Simulation summary

Compound	Space group	System	Method	Remark	Result
MgZr6Al	P4/mmm	Mn substituting for Mg, 1 in 4	r2SCAN+rVV10	-	substitution energy -0.02 eV
Ga₈N	I4/mmm, tetragonal	-	SevenNet-0 (machine-learned potential)	-	atomic volume 17.1 Å³/atom
Mg₃MnN₃	P3̄, trigonal	neutral nitrogen vacancy, 42-atom cell, from the pure elements	HSE06	doubtful: it includes the strain energy of another functional's geometry	ΔE_f 2.90 eV
AsP	P2/m, monoclinic	two-dimensional (2D) nanosheet, 3 layers	rMGGAC	-	work function Φ 4.32 eV
LaZnSi	I4̄m2, tetragonal	(100) face, 6.3 Å film	r2SCAN	-	density of electronic states g(E) within roughly 0.2 eV on either side of the Fermi level 0.792 states/eV per atom
NbNi₈	I4/mmm, tetragonal	(100) face, 7.5 Å film	PBEsol	-	magnetic moment 0.28 μB/atom
stannite-type Cu₂CdSnTe₄	-	copper-site magnesium, 1 in 8	r2SCAN-L	doubtful: it includes the strain energy of another functional's geometry	substitution energy -1.09 eV
BaCaSn₂O₆	Pmn2₁, orthorhombic	oxygen-site nitrogen (site 1 of 4), 1 in 24	HSE06	-	calculated HOMO-LUMO energy gap ΔE_HL 2.529 eV; net magnetic moment of the simulation cell (spin only) 1 μ_B; largest atomic spin magnetic moment 0.744 μ_B
VSnS2Se2	Pm	sheet, 1 layer	r2SCAN+D3(BJ)	-	density of electronic states g(E) within roughly 0.2 eV on either side of the Fermi level 0.326 states/eV per atom; DOS spin polarization near E_F 61.27 %; largest atomic spin magnetic moment 1.311 μ_B
Bi₂S₂Te	R3m, rhombohedral	-	LDA	-	hole effective mass (harmonic mean over directions) 0.386 m0
TmAuSn	F4̄3m, cubic	-	HSE06	-	density of electronic states g(E) within roughly 0.4 eV on either side of the Fermi level 1.539 states/eV per atom; DOS spin polarization near E_F -88.26 %; largest atomic spin magnetic moment 1.725 μ_B
BaSr3Cu2	C2/m	(110) surface, 12.5 Å film	vdW-DF2	doubtful: it includes the strain energy of another functional's geometry	surface energy 0.43 J m-2